Simulation summary

ordered Sn0.5Si0.5O2 (space group I41md) by PET-OMAD-S (machine-learned potential) (remark: doubtful: the cell and its end members may not have kept one structure) => ΔE_mix vs. P42/mnm SnO2 and P42/mnm SiO2 124.8 meV atom⁻¹
SnSi3O8 (space group Immm) by LDA (remark: doubtful: the cell and its end members may not have kept one structure) => ΔE_mix vs. P42/mnm SnO2 and P42/mnm SiO2 122.9 meV atom⁻¹